First-principles data

VMn (space group Pm-3m, cubic) / r2SCAN / volumetric mass density 6.68 g/cm³ / energy above the convex hull of competing phases -57 meV per atom / atomisation energy per atom 4.17 eV per atom / N(E_F) 0.62 per eV per atom
SrMnFeAs2 (space group P-3m1, trigonal) / r2SCAN / volumetric mass density 5.24 g/cm³ / energy above the convex hull of competing phases 63 meV per atom / atomisation energy per atom 3.81 eV per atom